Calculated properties

When tetragonal Sr<sub>2</sub>Cu<sub>3</sub>InSn<sub>4</sub> intermetallic (space group P-4m2, tetragonal) is calculated with PBEsol, the density of states within about 0.4 eV of the Fermi level is 0.325 states/eV per atom.

When a neutral Sb vacancy in Hf3Zr3CoSb2 (space group P-62m) (27-atom cell) is calculated with r²SCAN, the density of states within about 0.4 eV of the Fermi level is 0.885 states/eV per atom.

When B-site Cl in tetragonal Cr<sub>2</sub>B (dichromium boride) (space group I4/mcm, tetragonal) (12.5% Cl) is calculated with PBEsol, the density of states within about 0.4 eV of the Fermi level is 0.854 states/eV per atom.

When In substituting for Si in A15 Mo3Si (space group Pm-3n) (12.5% In) is calculated with HSE06, the density of states within about 0.4 eV of the Fermi level is 0.389 states/eV per atom.

When monoclinic Co<sub>2</sub>Zr<sub>3</sub>Si<sub>4</sub> (cobalt zirconium silicide) (space group C2/m, monoclinic) is calculated with r²SCAN, the density of states within about 0.4 eV of the Fermi level is 0.568 states/eV per atom.

We ran LDA on a neutral vacancy on the In sublattice (site 2 of 2) in tetragonal Ag<sub>15</sub>In<sub>4</sub>Sn intermetallic (space group P4/mmm, tetragonal) (40-atom cell) and found that its density of states within about 0.4 eV of the Fermi level is 0.306 states/eV per atom.

We ran BLYP on La-site Sr in rhombohedral La<sub>2</sub>BiS (lanthanum bismuth sulfide) (space group R-3m, rhombohedral) (1 in 14) and found that its density of states within about 0.4 eV of the Fermi level is 0.470 states/eV per atom.

We ran HSE12 on tetragonal Mo<sub>7</sub>Ag intermetallic (space group P4/mmm, tetragonal) and found that its density of states within about 0.4 eV of the Fermi level is 0.584 states/eV per atom.

We ran r2SCAN-L on neutral vanadium on the Ti site (site 3 of 3) in monoclinic HfTi<sub>3</sub>VN<sub>5</sub> (hafnium titanium vanadium nitride) (space group Cm, monoclinic) (30-atom cell) and found that its density of states within about 0.4 eV of the Fermi level is 0.431 states/eV per atom.

We ran LDA on neutral C on the N site (site 2 of 2) in trigonal CN<sub>3</sub>Nb<sub>8</sub> (space group P-3m1, trigonal) (48-atom cell) and found that its density of states within about 0.4 eV of the Fermi level is 0.428 states/eV per atom.

When hexagonal Sc<sub>2</sub>Mn<sub>3</sub>Ge (scandium manganese germanide) (space group P6<sub>3</sub>/mmc, hexagonal) is calculated with PBEsol, the density of states within about 0.4 eV of the Fermi level is 0.969 states/eV per atom, the shear modulus (Hill average) is 74.75 GPa, the Young's modulus (Hill average) is 194.8 GPa, the elastic constant C11 is 254.8 GPa, the elastic constant C12 is 129.5 GPa and the elastic constant C13 is 102.3 GPa.

When Al-site Zn (next to 2 Ir and 6 Rh) in monoclinic IrRh<sub>5</sub>Al<sub>6</sub> intermetallic (space group C2/m, monoclinic) (1 in 18) is calculated with BEEF-vdW, the density of states within about 0.4 eV of the Fermi level is 0.299 states/eV per atom.

We ran r²SCAN on N-site P in orthorhombic FeN<sub>2</sub> (iron dinitride) (space group Pnnm, orthorhombic) (1 in 16) (remark: doubtful: it relaxed to a cell whose proportions differ from the given one's by over 8%) and found that its density of states within about 0.4 eV of the Fermi level is 0.361 states/eV per atom, its spin polarisation near the Fermi level is -33.34 %, its net spin moment of the cell is 13.35 μB and its largest spin moment on one atom is 1.974 μB.

We ran r²SCAN on BaMg2Au (space group R3m) and found that its density of states within about 0.4 eV of the Fermi level is 0.682 states/eV per atom.

We ran HSE06 on rhombohedral La<sub>3</sub>Pd<sub>2</sub>Ag intermetallic (space group R-3c, rhombohedral) and found that its density of states within about 0.4 eV of the Fermi level is 0.739 states/eV per atom.

We ran LDA on the neutral H interstitial in tetragonal ordered Zr<sub>2</sub>Ge<sub>0.5</sub>Si<sub>0.5</sub> (space group P4/mcc, tetragonal) (24-atom cell) and found that its density of states within about 0.4 eV of the Fermi level is 0.536 states/eV per atom.

When a neutral vacancy on the Co sublattice (next to 10 Co and 2 Mn) in cubic MnCo<sub>7</sub> intermetallic (space group Fm-3m, cubic) (32-atom cell) is calculated with r²SCAN, the density of states within about 0.4 eV of the Fermi level is 0.724 states/eV per atom, the spin polarisation near the Fermi level is -59.05 %, the net spin moment of the cell is 62.62 μB and the largest spin moment on one atom is 3.487 μB.

When Al-site Pb (next to 6 Al and 6 Nb) in tetragonal Nb<sub>3</sub>Al<sub>5</sub> intermetallic (space group P4/mmm, tetragonal) (1 in 20) is calculated with HSE06, the density of states within about 0.4 eV of the Fermi level is 0.365 states/eV per atom.

We ran r2SCAN+rVV10 on Pt-site Ti in trigonal Pt<sub>2</sub>Al<sub>3</sub> intermetallic (space group P-3m1, trigonal) (1 in 18) and found that its density of states within about 0.4 eV of the Fermi level is 0.266 states/eV per atom.

When N-site P (next to 3 Ta and 3 Ti) in trigonal Ti<sub>2</sub>TaW<sub>2</sub>N<sub>5</sub> (titanium tantalum tungsten nitride) (space group P3m1, trigonal) (1 in 20) is calculated with PBEsol, the density of states within about 0.4 eV of the Fermi level is 0.418 states/eV per atom.

When Ir-site Zr in B2 AlIr (space group Pm-3m, cubic) (1 in 16) is calculated with r2SCAN+D3(BJ), the density of states within about 0.4 eV of the Fermi level is 0.414 states/eV per atom.

We ran PBEsol on a neutral vacancy on the N sublattice (next to 2 Hf, 2 Ti and 2 Zr) in triclinic Hf<sub>3</sub>ZrTi<sub>2</sub>N<sub>6</sub> (hafnium zirconium titanium nitride) (space group P1, triclinic) (36-atom cell) and found that its density of states within about 0.4 eV of the Fermi level is 0.377 states/eV per atom.

We ran SG4 on the neutral O self-interstitial in hexagonal Ti<sub>5</sub>Sn<sub>3</sub>O (titanium tin oxide) (space group P6<sub>3</sub>/mcm, hexagonal) (36-atom cell) and found that its density of states within about 0.4 eV of the Fermi level is 0.680 states/eV per atom.

When Mo substituting for W in MnWN2 (space group P63/mmc) (1 in 8) is calculated with r2SCAN-L, the density of states within about 0.4 eV of the Fermi level is 0.416 states/eV per atom, the spin polarisation near the Fermi level is -13.68 %, the net spin moment of the cell is 19.9 μB and the largest spin moment on one atom is 2.436 μB.

We ran HSE06 on monoclinic Y<sub>2</sub>PtZn<sub>5</sub> intermetallic (space group P2<sub>1</sub>/m, monoclinic) and found that its density of states within about 0.4 eV of the Fermi level is 0.409 states/eV per atom.

We ran WC on neutral Pt on the Ga site (site 2 of 2) in tetragonal MgPt<sub>12</sub>Ga<sub>3</sub> intermetallic (space group P4/mmm, tetragonal) (32-atom cell) and found that its density of states within about 0.4 eV of the Fermi level is 0.775 states/eV per atom.

We ran AM05 on hexagonal Mg<sub>3</sub>Zr intermetallic (space group P6<sub>3</sub>/mmc, hexagonal) and found that its density of states within about 0.4 eV of the Fermi level is 0.680 states/eV per atom.

We ran HSE06+D3(BJ) on monoclinic IMo<sub>2</sub>SSe<sub>6</sub>Ta<sub>2</sub> (space group Cm, monoclinic) (middle pair) (remark: doubtful: the average over energy may be far from the value at the Fermi level itself, and can even change the other way) and found that its density of states within about 0.4 eV of the Fermi level is 0.276 states/eV per atom.

When tetragonal LaTiSb<sub>2</sub> (lanthanum titanium antimonide) (space group P4/nmm, tetragonal) is calculated with r²SCAN, the density of states within about 0.4 eV of the Fermi level is 0.679 states/eV per atom.

When Mo6RhPb (space group Pm-3) is calculated with MS2, the density of states within about 0.4 eV of the Fermi level is 0.833 states/eV per atom.

When a neutral Ti-on-Sn antisite in Ti6PdSn (space group Pm-3) (32-atom cell) is calculated with r²SCAN, the density of states within about 0.4 eV of the Fermi level is 1.280 states/eV per atom.

When SrHgPb (space group Cmc21) is calculated with TM, the density of states within about 0.4 eV of the Fermi level is 0.264 states/eV per atom.